Computed values

We ran DFT-r2SCAN on LiInV2O7 in C2 and found that its magnetic moment per atom is 0.00 Bohr magnetons per atom.
We ran optB88-vdW on AgCoY2 in P4/mmm and found that its magnetic moment per atom is 0.11 Bohr magnetons per atom.
When FeMnY2O6 in P-6m2 (under 8 GPa) is calculated with DFT-PBEsol (remark: not the ground state), the magnetic moment per atom is 0.78 Bohr magnetons per atom.
When Ni3Co3Fe2 in P-4m2 is calculated with DFT-PBE, the magnetic moment per atom is 1.51 Bohr magnetons per atom.